Computed values

| formula | symmetry | case | functional | electron work function [eV] |
|---|---|---|---|---|
| Ag2GaS3(010) surface | Cc | 17.9 Å slab | LDA | 6.08 |